| Formula | Space group | System | Theory | Remark | ΔEf [eV per atom] |
|---|---|---|---|---|---|
| Ba₂Y₂TeSe₃H₂ | Fmmm | - | PET-OMAD-S (machine-learned potential) | - | -1.47 |
| NaLiBe2P2 | P-3m1 | - | MS1 | - | -0.61 |
| LaY2Fe4Ni5 | C2 | - | MACE-MPA-0 (machine-learned potential) | - | -0.18 |
| ordered MgAs₁.₇₅P₀.₂₅ | P1 | - | HSE | - | -0.40 |
| Ba₂Au₂Sn | Immm | - | HSE | doubtful: it includes the strain energy of another functional's geometry | -0.73 |
| MgPt₄Ni₄ | I4/mmm | - | MACE-MPA-0 (machine-learned potential) | - | -0.21 |
| BaYAgTe₃ | Cmcm | - | PET-OMat-S (machine-learned potential) | - | -1.27 |
| ordered Ge₀.₈Si₀.₂ | I4₁/amd | - | GGA-PBEsol | - | 0.01 |
| PdPt₃P₂Te₆ | C2/m | - | MACE-MPA-0 (machine-learned potential) | - | -0.29 |
| Nb₃Mo₂CrC₂N₄ | Cm | - | HSE | - | -0.42 |
| Cu₈Li₅Zn | C2/m | - | WC | doubtful: it includes the strain energy of another functional's geometry | -0.01 |
| TaMo₃ | C2/m | - | vdW-DF3-opt2 | doubtful: it includes the strain energy of another functional's geometry | -0.12 |
| Zr2BiO2 | I4/mmm | - | SevenNet-l3i5 (machine-learned potential) | - | -2.03 |
| Sc₂CoSi₂ | P4/mbm | - | r2SCAN+rVV10 | - | -0.75 |
| Hf₃AlN | Cmcm | - | r2SCAN+D3(BJ)-ATM | - | -1.07 |
| CuGa3Ge | P3121 | - | PET-OMat-S (machine-learned potential) | - | 0.02 |
| ordered LaAs₀.₅Sb₀.₃₇₅P₀.₁₂₅ | I4/mmm | - | GGA-PBEsol | - | -1.40 |
| Sr₃Cr₂O₈ | C2 | - | HSE | doubtful: it includes the strain energy of another functional's geometry | -2.43 |
| BaIr₂In₅ | Immm | - | LDA | doubtful: it includes the strain energy of another functional's geometry | -0.28 |
| Ba₂HgSb₂ | Cmc2₁ | - | GAM | doubtful: it includes the strain energy of another functional's geometry | -0.48 |
| InSb₅Se₄Te₅ | Cm | freestanding sheet, 1 monolayer | r2SCAN+D3(BJ) | - | -0.18 |
| ordered UMo₀.₅W₀.₅N₄ | I4/mmm | - | SevenNet-0 (machine-learned potential) | - | -0.62 |
| CdSn₂I₆ | C2/m | - | PET-OMAD-S+D3(BJ) (machine-learned potential) | - | -0.86 |
| AuGaTe2 | I-42d | - | GGA-PBEsol | - | -0.18 |
| Ti3TaSn2 | P-3m1 | - | HSE | doubtful: it includes the strain energy of another functional's geometry | -0.33 |
| Mg₂Ni₃As | P6₃/mmc | - | r2SCAN-L | doubtful: it includes the strain energy of another functional's geometry | -0.36 |
| Ni2ZrGe2 | P4/nmm | - | HSE | doubtful: it includes the strain energy of another functional's geometry | -0.62 |
| ScZrIn | P6₃/mmc | - | vdW-DF2 | doubtful: it includes the strain energy of another functional's geometry | -0.16 |
| HfNbCoSi2 | C2/m | - | r²SCAN | - | -0.76 |
| TiVMoCo | P4mm | - | GGA-PBEsol | - | -0.18 |
| Ti₂NbCN₂ | I4mm | - | PET-OMat-S (machine-learned potential) | - | -1.25 |
| Sn₃S₄Se₂ | C2/m | - | PBEsol+D3(BJ) | doubtful: it includes the strain energy of another functional's geometry | -0.51 |